Computed values

MS-PBEl run on alpha-Ti, +1% strain applied along the [0001] axis finished: DOS within ~0.2 eV of EF = 0.988 states/eV per atom, ⟨vF⟩ = 2.982 10⁵ m/s, strain-induced change in total energy = 0.661 meV/atom, uniaxial stress (tension positive) = 1.420 GPa
DFT-PBEsol run on cubic In2NiPd (Fm-3m) finished: DOS within ~0.2 eV of EF = 0.400 states/eV per atom, ⟨vF⟩ = 8.690 10⁵ m/s, Voigt–Reuss–Hill shear modulus = 34.29 GPa, VRH Young's modulus = 94.95 GPa, C11 = 157.6 GPa, C12 = 127.1 GPa
rSCAN run on tetragonal TaTi2Sb (P4/mmm) finished: DOS within ~0.2 eV of EF = 0.697 states/eV per atom, ⟨vF⟩ = 3.515 10⁵ m/s
SCAN run on VSiSb (P4/nmm), on the lattice of NbSiSb finished: DOS within ~0.2 eV of EF = 0.258 states/eV per atom
DFT-PBEsol run on tetragonal BiIn (P4/nmm), +0.75% shear deformation between [100] and [001] finished: DOS within ~0.2 eV of EF = 0.270 states/eV per atom, ⟨vF⟩ = 6.627 10⁵ m/s, strain-induced change in total energy = 0.162 meV/atom, τ = 0.234 GPa
r2SCAN-L run on tetragonal NbTiO4 (I-4m2) finished: DOS within ~0.2 eV of EF = 0.527 states/eV per atom, spin polarisation of the electronic states near the Fermi level = 75.26 %, maximum local spin moment = 0.471 μB
WC run on tetragonal MgCa4Ba (P4/mmm) finished: DOS within ~0.2 eV of EF = 1.321 states/eV per atom
DFT (LDA) run on cubic NbS (Pm-3m) finished: DOS within ~0.2 eV of EF = 0.487 states/eV per atom